Simulation summary

Formula	Symmetry	System	Theory	Remark	Result
aqueous Si-N bond scission in SiF$_3$-NH$_2$ (a cluster representing silicon nitride) by HF in the presence of H$_3$O⁺	-	3 further explicit waters, etchant at 1 mol/L, its parts already together, associative path	ωB97M-V/C-PCM//B3LYP-D4	this method missed its lab check	Gibbs free energy of the product complex relative to the separated reactants at 25 °C -107.9 kJ/mol
O vacancy in low-density a-InGaZnO$_4$ (density 5.53 g/cm³)	-	168-atom sample no. 6	HSE06 (relaxed in HSE06) + transition-state theory with r2SCAN prefactors	a learned potential made the glass; not checked against measurements	log10 defect diffusivity (cm²/s), 100 °C, E$_F$ at conduction band minimum, trapping at q = 0 -22.5; log10 defect diffusivity (cm²/s), 200 °C, E$_F$ at conduction band minimum, trapping at q = 0 -18.0; log10 defect diffusivity (cm²/s), 300 °C, E$_F$ at conduction band minimum, trapping at q = 0 -15.1; log10 defect diffusivity (cm²/s), 400 °C, E$_F$ at conduction band minimum, trapping at q = 0 -13.1
Si	-	N substitutional, charge -1, N relaxed off the site	r2SCAN	-	on-site spring constant k$_{min}$ of nitrogen in the most compliant direction 4.5 eV/Å²; N self-force constant in the principal direction of intermediate stiffness 19.8 eV/Å²; on-site force constant of N along the stiffest direction 19.8 eV/Å²
SiH3(NEt2) adsorbed on α-quartz SiO2(0001) with 9.7 geminal silanols per nm²	-	coverage 0.70 per nm², intact	HSE06-D3//r2SCAN+rVV10	the same calculation in r2SCAN+rVV10 missed its lab check	E$_{ad}$ (negative values indicate attraction to the surface) -0.68 eV
a-In–Ga–Zn–O with cation ratio In:Ga:Zn = 10:1:1	-	O atom (bonded to 3 In and 1 Ga at 1.85 to 2.42 Å), defect-free, quenched sample 4	r2SCAN with semicore states	such values missed their lab check; a learned potential made the glass	oxygen-17 quadrupolar coupling C_Q -2.36 MHz
one H trapped in an O vacancy in amorphous In$_2$O$_3$	-	Fermi level at the conduction band minimum, against ½O2 and ½H2	HISS	a learned potential made the glass; not checked against measurements	std. dev. of formation energy over sites, q = +1 0.36 eV
initially unpassivated copper (100) surface with hydrogen adsorbed to an areal density of 11.8 atoms/nm²	-	1.01 nm² cell	r2SCAN+rVV10	-	mean net atomic charge (Bader) before modification, surface Cu that gains 2 added H neighbours -0.02 e; q_Cu from Bader analysis, averaged over surface Cu with 2 bonded added H, after modification 0.20 e; mean interatomic distance, prior to modification, along the Cu–Cu back bonds that stay intact, for surface Cu binding 2 added H 2.499 angstrom; mean Cu–Cu back-bond length after modification, intact back bonds of surface Cu bonded to 2 added H 2.588 angstrom
superlattice of alternating rutile TiO$_2$ and SnO$_2$ layers in the (101) orientation	-	2 and 1 cation planes in turn, stress-free, space group P21/c, the ideal rutile cell's axes	LDA	the same calculation in PBEsol on the r2SCAN+rVV10 structure missed its lab check; the rutile cell can't hold a distortion that may lower it	electronic dielectric constant along a 5.82; high-frequency dielectric constant along b 5.88; high-frequency dielectric constant along c 6.81
3-atom Pt cluster on clean beta-phase Si$_3$N$_4$(0001)	-	lowest form found, unreacted with the surface	PBEsol	the same calculation in r2SCAN+rVV10 missed its lab check; a much lower form may have been missed; the surface is metastable, as it has a lower form	energy per atom to break the cluster up completely into isolated adatoms on the surface 0.05 eV; detachment energy of one atom to an isolated adatom -0.02 eV; formation energy per metal atom (reference: bulk metal) 0.27 eV
CCHCCO/Ru(10$\bar{1}$1)	-	-	rev-vdW-DF2	-	shortest C–Ru bond length between adsorbate and surface 2.08 angstrom; maximum C-C bond length within the adsorbate 1.45 angstrom; d(C–H) in the adsorbate 1.10 angstrom; d(C–O) in the adsorbate 1.21 angstrom
elementary step CH$_3$C(CH)O* → CH$_3$CCH* + O* at the Al/Co-terminated (110) surface of CoAl	-	-	harmonic transition-state theory on optB88-vdW//rev-vdW-DF2	the same calculation in rev-vdW-DF2 missed its lab check on barriers	log10 of the forward rate coefficient in s⁻¹ at 200 °C 10.1; log10 of the forward rate coefficient in s⁻¹ at 300 °C 10.6; log10 of the forward rate coefficient in s⁻¹ at 400 °C 10.9; log₁₀(k_−1/s⁻¹), reverse step, per site with θ = 1 for each reacting adsorbate, T = 300 °C 0.9
missing oxygen atom in amorphous In-Ga-Zn oxide with In, Ga and Zn in the atomic ratio 2:3:1	-	174-atom sample no. 1, Fermi level at the conduction band minimum, against ½O2	HSE06	a learned potential made the glass; not checked against measurements	combined formation (lowest) and long-range migration energy, E$_f$ + E$_b$, in the +2 charge state 3.75 eV
amorphous HfO$_2$ film surface with an areal OH density of 6.7/nm²	-	reaction Hf(NMe2)4 → HfC8H24N4(H)* (in which the surface's O-H bond parts, with what it took from the surface in brackets; Hf(NMe2)4 = tetrakis(dimethylamido)hafnium) at a full inhibitor layer of hexanethiol (bound by HexSH + OH* → C6H13S* + H2O; 4.2 per nm²), 1.19 nm² cell	ωB97M-V//r2SCAN+rVV10	not checked against measurements; one patch of a glass that a learned potential made; other bonds change too	energy change of reaction from isolated reactants to adsorbed products -0.79 eV
BP	F-43m	90° Shockley partial, Burgers vector 1/6⟨112⟩, line along ⟨110⟩, glide plane (111), core structure: glide set, with the single-period reconstruction, dipole array with cores 16 Å apart	HSE06 on r2SCAN geometries	this method missed its lab check; the cell has little or no gap, so it may not be converged; an electronic state is unsure	energy of the highest occupied state above the bulk valence band maximum, taken over both cores, for a bulk band gap of 1.96 eV 0.12 eV; E$_{LUMO}$ − E$_{VBM}$(bulk), lowest over both cores (bulk E$_g$ = 1.96 eV) 0.18 eV
CNH$_2$* → CNH* + H* on Mo(321)	-	-	RPBE//rev-vdW-DF2	not checked against measurements	reaction energy for separately adsorbed reactants and products -0.71 eV
a free-standing (211) film of 5 cation layers cut from antipolar orthorhombic (Pbca) Hf0.5Zr0.5O2	-	indexed on a 10.0 × 5.2 × 5.1 Å cell, Hf and Zr in alternate planes, bare	LDA on r2SCAN+rVV10 geometries	not checked against measurements	specific surface energy (mean of both faces) 1.5 J m-2; total energy relative to the bulk m-phase (P21/c) 446.2 meV per cation; parent-crystal ΔE vs. bulk monoclinic (P21/c) 26.8 meV per cation; absolute electrostatic potential energy difference between the vacuum regions on either side of the slab 0.04 eV